MgMo₂O₇ [R3̄m, #166]; r2SCAN; E_f: -2.30 eV per atom
Cu₂TcI₆ [R3̄, #148]; r²SCAN+rVV10; E_f: -0.18 eV per atom
cubic spinel Zn₂GeO₄; PBE; E_f: -1.47 eV per atom
NaLiLu₂O₄ [P2/c, #13]; HSE06; E_f: -2.94 eV per atom
Heusler MgNi₂In; PBEsol; E_f: -0.20 eV per atom
Mn₂Ni₄SnSb [R3̄m, #166]; r2SCAN; E_f: -0.22 eV per atom
Rb₂NbF₆ [P3̄m1, #164]; PBE; E_f: -2.99 eV per atom
U3Si2 [P4/mbm], no spin; r2SCAN; E_f: -0.11 eV per atom [lab value: U3Si2 (tetragonal, P4/mbm): formation enthalpy = -170.3 kJ/mol, or -0.353 eV/atom]
NbV₄C₄ [I4/m, #87]; r2SCAN; E_f: -0.58 eV per atom
BaRh2Zn2B [P4/mmm]; r2SCAN; E_f: -0.48 eV per atom
Cs₂MnCrO₄ [I4̄, #82]; PBE; E_f: -1.68 eV per atom
LiV₂F₇ [P1̄, #2]; r²SCAN+rVV10; E_f: -3.23 eV per atom
NbCo2Zn [I4/mmm]; r2SCAN; E_f: -0.18 eV per atom
Sc₂Ni₂Hg [Cmmm, #65]; r2SCAN; E_f: -0.48 eV per atom
AgInTe [Pnma, #62]; r²SCAN+rVV10; E_f: -0.13 eV per atom
NbN [F4̄3m, #216]; r2SCAN; E_f: -1.15 eV per atom [lab value: NbN (ε, hexagonal, P63/mmc): formation enthalpy = -234 kJ/mol]